DFT results

TaRu2In [Fm-3m] by r2SCAN meta-GGA => computed E_g 0.0 eV
AlLaNb₂O₈ [P2] by HSE06 hybrid DFT => computed E_g 4.8 eV
Au₂CoCu₂N₂Ni₃ [Fmmm] by r2SCAN meta-GGA => computed E_g 0.0 eV
Al₂As₂GaP [C2/m] by optB88-vdW => computed E_g 0.0 eV
(110)-oriented Ag₂InY surface [Fm3̄m], 7.3 Å thick film by HSE06 hybrid DFT => computed E_g 0.0 eV
Al₂PbS₄ [P4/nbm] by r2SCAN0 => computed E_g 3.8 eV
(101̄0)-oriented BP₂Ru₃Sc₃ surface [P6̄2m], 22.6 Å thick film by HSE06 hybrid DFT => computed E_g 0.0 eV
(001)-oriented BaO₃Ti surface [C2/m], 18.1 Å thick film by DFT (PBEsol) => computed E_g 3.1 eV; vs experiment: bulk BaO3Ti (perovskite, P4mm): band gap = 3.3 eV (approximate)